{"formula": "O1 Zn1", "case": "As-for-O substitution, zero net charge, N↑ − N↓ = 1", "xc": "r²SCAN", "As-Zn bond length (2 nearest Zn atoms) [angstrom]": 2.31, "k_stretch(As–Zn) for the 2 nearest Zn atoms [eV/Å²]": 7.3, "separation between arsenic and its 3rd closest neighbouring zinc atom [angstrom]": 2.32, "spring constant for stretching between arsenic and the 3rd closest zinc atom [eV/Å²]": 6.5, "As–Zn distance (4th nearest Zn atom) [angstrom]": 2.35, "bond-stretching force constant k between As and its 4th closest Zn atom [eV/Å²]": 5.1}